Calculations on monoclinic B5 Ge1 Si1 (P2_1/c) with r2SCAN meta-GGA yield a high-frequency dielectric constant ε∞ (r2SCAN) of 9.02.

Calculations on rhombohedral Cu1 Er1 O1 S1 (R-3m) with r2SCAN meta-GGA yield a high-frequency dielectric constant ε∞ (r2SCAN) of 6.25.

With r2SCAN meta-GGA, we obtain for triclinic Br18 Cs6 In1 Pb5 (P-1) a high-frequency dielectric constant ε∞ (r2SCAN) of 4.15.

Calculations on Ca3YbLu2Nb2O12 (P1) with r2SCAN meta-GGA yield a high-frequency dielectric constant ε∞ (r2SCAN) of 6.67.

Calculations on triclinic Al1 O20 Ti5 W1 Zr3 (P1) with r2SCAN meta-GGA yield a high-frequency dielectric constant ε∞ (r2SCAN) of 5.74.

Calculations on monoclinic Ca4 Mg2 Na1 S8 Sc1 (C2/m) with r2SCAN meta-GGA yield a high-frequency dielectric constant ε∞ (r2SCAN) of 4.91.

Calculations on monoclinic In1 O14 P2 Sb3 (C2/m) with r2SCAN meta-GGA yield a high-frequency dielectric constant ε∞ (r2SCAN) of 2.39.

Calculations on ilmenite-type ZnGeO3 (R-3) with r2SCAN meta-GGA yield a high-frequency dielectric constant ε∞ (r2SCAN) of 4.01.

Calculations on HgBeF4 (I41/amd) with r2SCAN meta-GGA yield a high-frequency dielectric constant ε∞ (r2SCAN) of 2.49.

Calculations on GeOsSe (Pmn21) with r2SCAN meta-GGA yield a high-frequency dielectric constant ε∞ (r2SCAN) of 17.45.

With r2SCAN meta-GGA, we obtain for tetragonal Ba1 S2 Se1 Zr1 (P4/mbm) a high-frequency dielectric constant ε∞ (r2SCAN) of 9.01.

With r2SCAN meta-GGA, we obtain for stishovite (SiO2) (P4_2/mnm) a high-frequency dielectric constant ε∞ (r2SCAN) of 3.26. As measured, SiO2 (phase not stated) has an electronic permittivity of 2.3 (square of refractive index).

With r2SCAN meta-GGA, we obtain for trigonal As12 Ga23 P11 Si2 (P3m1) a high-frequency dielectric constant ε∞ (r2SCAN) of 11.05.

Calculations on orthorhombic In2 Mg1 S2 Se2 (Imma) with r2SCAN meta-GGA yield a high-frequency dielectric constant ε∞ (r2SCAN) of 7.14.

Calculations on triclinic Cs4 Mg1 S3 (P-1) with r2SCAN meta-GGA yield a high-frequency dielectric constant ε∞ (r2SCAN) of 3.74.

With r2SCAN meta-GGA, we obtain for monoclinic O12 Pb3 Ti2 Zr1 (P2/c) a high-frequency dielectric constant ε∞ (r2SCAN) of 6.44.

With r2SCAN meta-GGA, we obtain for orthorhombic B4 O7 Pb1 (Pmn2_1) a high-frequency dielectric constant ε∞ (r2SCAN) of 3.70.

With r2SCAN meta-GGA, we obtain for triclinic Se12 Te17 (P1) a high-frequency dielectric constant ε∞ (r2SCAN) of 13.34.

With r2SCAN meta-GGA, we obtain for rhombohedral In1 Li3 O8 V2 (R3) a high-frequency dielectric constant ε∞ (r2SCAN) of 3.11.

Calculations on cubic Ba2 Ca1 H6 (Fm-3m) with r2SCAN meta-GGA yield a high-frequency dielectric constant ε∞ (r2SCAN) of 4.15.

Calculations on monoclinic Mg3 S1 Se2 (C2) with r2SCAN meta-GGA yield a high-frequency dielectric constant ε∞ (r2SCAN) of 4.10.

Calculations on trigonal Mg1 O6 Pd1 Te1 (P321) with r2SCAN meta-GGA yield a high-frequency dielectric constant ε∞ (r2SCAN) of 5.78.

Calculations on tetragonal ordered CuGa0.5Al0.5Se2 (I-4) with r2SCAN meta-GGA yield a high-frequency dielectric constant ε∞ (r2SCAN) of 8.09. In the lab, CuGa0.5Al0.5Se2 (alloy, I-42d) shows an electronic permittivity of 5.44 (single crystal, along c, from reflectivity at 3000-4000 cm-1, infrared reflectivity).

With r2SCAN meta-GGA, we obtain for monoclinic As6 Be1 Si3 Zn2 (C2) a high-frequency dielectric constant ε∞ (r2SCAN) of 10.56.

With r2SCAN meta-GGA, we obtain for orthorhombic B1 Ca2 H1 N2 (Pnma) a high-frequency dielectric constant ε∞ (r2SCAN) of 3.83.

Calculations on monoclinic ordered Mg0.125Zn0.875O (Cm) with r2SCAN meta-GGA yield a high-frequency dielectric constant ε∞ (r2SCAN) of 4.06.

Calculations on triclinic As1 Br6 Cl18 I9 Sb2 (P-1) with r2SCAN meta-GGA yield a high-frequency dielectric constant ε∞ (r2SCAN) of 4.96.

Calculations on LaAg2GaS4 (I222) with r2SCAN meta-GGA yield a high-frequency dielectric constant ε∞ (r2SCAN) of 7.73.

Calculations on PbGaF7 (P21) with r2SCAN meta-GGA yield a high-frequency dielectric constant ε∞ (r2SCAN) of 2.84.

With r2SCAN meta-GGA, we obtain for ScSbF8 (C2/m) a high-frequency dielectric constant ε∞ (r2SCAN) of 1.93.

Calculations on orthorhombic ordered In0.25Al0.75N (Pmn2_1) with r2SCAN meta-GGA yield a high-frequency dielectric constant ε∞ (r2SCAN) of 4.81.

Calculations on trigonal O17 Si9 (P3_1) with r2SCAN meta-GGA yield a high-frequency dielectric constant ε∞ (r2SCAN) of 2.55.